DFT results

Within r2SCAN meta-GGA, an extra Ar atom in amorphous Ti35Al15N50 (mean over cells, at the highest saddle of the easiest endless path) (remark: a learned potential made the glass) is found to have a closest host-atom distance from Ar of 2.31 Å and a CN of Ar of 6.7.